Computed values

crystal  space group  case  experimental value  theory  remark  result
Pt2Y3Zn  P4/mmm  -  -  PBEsol  -  wavenumber of the lowest-lying optical phonon at the Brillouin zone centre (negative if imaginary) 60.69 cm^-1
AlBiIS4Sb  Cm  -  -  rVV10  without LO-TO splitting  ω_max(Γ) 356 cm^-1
Mg2In3GaO8  R-3m  -1.2% biaxial strain in the (11-20) plane  -  PBEsol  -  wavenumber of the lowest-lying optical phonon at the Brillouin zone centre (negative if imaginary) 84.60 cm^-1; mean electronic dielectric constant ε_∞ 3.988; polarization-averaged long-wavelength refractive index 1.997
ordered RaSr0.5Ca0.5Br4  C2/m  -  -  r²SCAN  without LO-TO splitting  ω_max(Γ) 154 cm^-1
ordered Ba0.5Sr0.5Sn2As2  P2/m  -  -  rVV10  -  formation energy -0.58 eV atom⁻¹
B3 beryllium selenide  -  (110) biaxial strain, ε = -0.8%  unstrained BeSe (zincblende, F-43m): smallest direct gap = 5.5 eV (direct gap at zone centre)  HSE06  -  computed smallest valence-to-conduction band gap at the same k-point 5.419 eV
Nb2W3  R-3m  -  -  LDA  -  mean density of states in a window of roughly ±0.2 eV centred on E_F 0.485 states/eV per atom
BeCd2Te4Zn  R3m  -  -  PBEsol  without LO-TO splitting  ω_max(Γ) 462 cm^-1
ordered Si0.5Sn0.5  P63mc  4 GPa  -  PBEsol  -  volumetric change -5.523 %
AlPd2Pt  P4/mmm  -  -  r²SCAN  -  bulk modulus 200 GPa
MgGa2S4  Cmcm  -  -  SevenNet-0 (machine-learned potential)  -  formation energy -0.71 eV atom⁻¹
ordered CsNa1.5Li0.5As0.5P0.5  Pm  -  -  LDA  -  volume per atom 28.7 Å3/atom
ordered Hg0.75Zn0.25Se  I-42m  -  -  PBEsol  -  G_H 17.13 GPa; VRH-averaged elastic modulus E 46.53 GPa; stiffness matrix element C11 67.46 GPa; stiffness matrix element C12 48.21 GPa; stiffness matrix element C13 48.17 GPa; stiffness matrix element C33 67.18 GPa
FeIr3  P4/mmm  (110) biaxial strain, ε = +2.4%  -  PET-OMat-S (machine-learned potential)  -  Γ-point frequency of the computational cell's topmost phonon branch 205.7 cm^-1; strain energy 25.75 meV atom⁻¹; mean in-plane stress σ_∥ (positive = tensile) 12.21 GPa
Au3Pd  Imm2  -  -  r²SCAN  -  volume per atom 16.8 Å3/atom
As2BiCa3H3Zn3  R3  -  -  WC  doubtful: it includes the strain energy of another functional's geometry  formation energy -0.59 eV atom⁻¹